Computed values

At the DFT (r2SCAN) level, Al₅As₅GaN (P3m1) shows a volume of 20.6 Å³ per atom.
At the SG4 level, Pb₇Pd₅ (I4mm) shows a volume of 22.5 Å³ per atom.
At the MS0 level, CsRb2At3 (P-3m1) shows a ΔHf of -1.64 eV/atom.
According to hybrid DFT (HSE06), gamma-AlHO₂ (Cmc2₁) has a calculated band gap Eg of 7.34 eV.
According to DFT (r2SCAN), CHf₂Mo₂N₂ (Imm2) has a ΔHf of -0.82 eV/atom.
According to hybrid DFT (HSE06), ordered Ba₀.₂Sr₀.₆Ca₀.₂O (Cm) has an isotropic shear modulus μ (Hill approximation) of 54.32 GPa, an isotropic Young's modulus in the Voigt–Reuss–Hill (VRH) scheme of 135.7 GPa, a max. Γ phonon freq. (computed cell) of 380.8 cm-1, a Hill-averaged Poisson ratio of 0.249, a polycrystalline P-wave velocity of 5.702 km/s and a vt (polycrystal) of 3.297 km/s.
According to hybrid DFT (HSE06), ordered K₀.₅Na₀.₅ZnP (P3̄m1) has a calculated lowest direct band-gap energy E_dir of 1.846 eV.
At the DFT (PBEsol) level, Cu₆TaVZn₄ (I4/mmm) (remark: doubtful) shows a mixing energy relative to TaCu₃Zn₂ and VCu₃Zn₂ in the P4/mmm structure of -1.953 meV per atom.
At the MVS level, Sr5MgSe4S2 (C2/m) shows a hole effective mass (harmonic mean over directions) of 0.524 m_0.
At the DFT (PBEsol) level, HgLi₂PbTe₄ (I4̄2m) shows a volume of 32.6 Å³ per atom.
At the PET-OMat-S (machine-learned potential) level, Nb4Co5Ir3 (P2/m) shows a volume of 14.0 Å³ per atom.
According to DFT-LDA, ScRhAu2 (P4/mmm) has a lowest Γ-point phonon frequency excluding acoustic modes (imaginary reported as negative) of 101.5 cm-1.
At the DFT-LDA level, PbSn (R3̄m) (-3% strain applied along the [11̄00] axis) (remark: without LO-TO splitting) shows an ω_max(Γ) of 171 cm-1.
According to DFT (r2SCAN), Cu₂Pd₃W (P4/mmm) has a volume of 13.8 Å³ per atom.
According to MACE-MPA-0 (machine-learned potential), NbCu5 (F-43m) has a lowest Γ-point phonon frequency excluding acoustic modes (imaginary reported as negative) of 69.01 cm-1.
According to DFT (PBEsol), Ga₂GeNi₉ (P3̄m1) has a calculated band gap Eg of 0.00 eV.
At the PBEsol+D3(BJ) level, AsKNa₂ (Fm3̄m) shows a lowest Γ-point phonon frequency excluding acoustic modes (imaginary reported as negative) of 118.8 cm-1.
At the PET-OMat-S (machine-learned potential) level, HfTi3Ga4Sb4 (I4mm) shows a K0 of 81 GPa.
According to DFT (PBEsol), Sc3Co6CdIn2 (C2/m) has a polycrystalline P-wave velocity of 5.344 km/s, a vt (polycrystal) of 2.818 km/s and a θD from elastic constants of 386.9 K.
At the optB88-vdW level, La₂Rh₂Sb (Immm) shows a volume of 23.5 Å³ per atom.
At the DFT (PBEsol) level, AlNi₆Zr (P4/mmm) (ε_biax = -3% in the (110) plane) shows a calculated band gap Eg of 0.00 eV.
According to DFT (PBEsol), NiY₂Zn (P4/mmm) has a lattice constant a of 3.420 Å, a lattice constant c of 6.881 Å, a crystal density of 6.229 g cm⁻³ and an average distance from each atom to its closest neighbor of 2.940 Å.
According to DFT (r2SCAN), Nb₅Pd (Cmmm) (ε_biax = +1% in the (010) plane) has a lowest Γ-point phonon frequency excluding acoustic modes (imaginary reported as negative) of 102.3 cm-1.
According to DFT-LDA, BaGaSn₂Zn (I4̄m2) (remark: doubtful: it includes the strain energy of another functional's geometry) has a ΔHf of -0.42 eV/atom.
At the AM05 level, Ag₄RuTi₃ (P4/mmm) (remark: doubtful: it includes the strain energy of another functional's geometry) shows a ΔHf of -0.10 eV/atom.
According to PET-OMAD-S (machine-learned potential), GaInN₆Sc₄ (P3m1) has a lowest Γ-point phonon frequency excluding acoustic modes (imaginary reported as negative) of 80.64 cm-1, an orientation-averaged phonon thermal conductivity at 300 K of 6.862 W/mK, a basal-plane (⊥ c) lattice thermal conductivity at T = 300 K of 7.362 W/mK, a lattice thermal conductivity in the c direction at 300 K of 5.861 W/mK and an average lattice thermal conductivity of the isotopically pure crystal at 300 K of 6.872 W/mK.
At the rVV10 level, ordered WVS₀.₅Se₃.₅ (P3m1) shows a ΔHf of -0.59 eV/atom.
At the vdW-DF3-opt2 level, Hg₃Pb₃S₄Se₂ (P3m1) shows a calculated lowest direct band-gap energy E_dir of 0.167 eV.
At the SOGGA level, ordered In₀.₆Ga₀.₄As₀.₂Sb₀.₈ (R3m) shows a lowest Γ-point phonon frequency excluding acoustic modes (imaginary reported as negative) of 25.54 cm-1.
According to DFT (r2SCAN), TaTiW (Imma) (same cell size and shape as ZrTiW) has a room-temperature resistivity of 56.2 micro-ohm cm.
According to DFT-LDA, Al₂CoTi₂ (I4mm) has a calculated band gap Eg of 0.00 eV.
At the DFT (r2SCAN) level, BaGa4Si3 (P4/mmm) (on the lattice of BaGa4Al3) shows an average distance from each atom to its closest neighbor of 2.742 Å and an average distance from the Si site to the atoms in its nearest-neighbour shell of 2.678 Å.